First-principles data

According to DD-PBE0 on HSE06 geometries, Rh on Zr's site in monoclinic ZrO2 (P21/c) (charge -2, spin 1/2, about C1 symmetry, nucleus: Zr with 7 O at 1.98 to 2.27 Å, 3.26 Å from the atom with the most spin) (remark: not checked against measurements; this charge is never the stable one) has a quadrupole coupling eQVzz/h of ⁹¹Zr of -35.4 MHz.